Calculated properties

Task: estimate the SevenNet-0 (machine-learned potential) result for CuIn2Bi (space group R3m) (+1.2% biaxial strain in the (0001) plane).
Answer: energy relative to the unstrained structure 0.648 meV atom⁻¹ and mean in-plane stress (negative in compression) 0.351 GPa

Task: estimate the SevenNet-0 (machine-learned potential) result for Ni2Cu7Sn3 (space group P3m1).
Answer: cell volume per atom 14.0 Å³/atom

Task: estimate the r2SCAN meta-GGA result for RuNiCu (space group Imm2) (at 5 GPa).
Answer: cell volume per atom 11.7 Å³/atom

Q: What does DFT (PBEsol) give for orthorhombic Mg<sub>3</sub>TeSe<sub>2</sub> (space group Immm)?
A: The cell volume per atom is 22.1 Å³/atom.

Task: estimate the r2SCAN meta-GGA result for rhombohedral Al<sub>3</sub>BP<sub>4</sub> (space group R3m).
Answer: formation energy from the elements -0.47 eV atom⁻¹

Q: What does r²SCAN+D3(BJ) give for AlB3N3P (space group Imm2) (remark: doubtful)?
A: The N(E) within ~0.2 eV of E<sub>F</sub> is 0.146 states/eV per atom.

Task: estimate the DFT (PBEsol) result for monoclinic Hf<sub>2</sub>NbVO<sub>8</sub>F<sub>2</sub> (space group Cm).
Answer: cell volume per atom 16.7 Å³/atom

Task: estimate the v2-sregTM result for H6VO3F3 (space group R3m) (at 6 GPa).
Answer: maximum site-projected spin moment 1.819 Bohr magnetons

Task: estimate the HSE06 hybrid DFT result for cubic Ti<sub>3</sub>Si (space group Fm-3m).
Answer: magnetization M 0.47 μ_B/atom

Task: estimate the DFT (PBEsol) result for rhombohedral TiIrO<sub>3</sub> (space group R3c).
Answer: formation energy from the elements -1.73 eV atom⁻¹

Q: What does HSE06 hybrid DFT give for orthorhombic MnRhNiAl (space group Pmmm)?
A: The N(E) within ~0.2 eV of E<sub>F</sub> is 0.181 states/eV per atom, the spin polarization near the Fermi level is 50.86 % and the maximum site-projected spin moment is 4.063 Bohr magnetons.

Task: estimate the r2SCAN meta-GGA result for tetragonal Fe<sub>5</sub>Ga<sub>7</sub> (space group I4mm).
Answer: magnetization M 0.93 μ_B/atom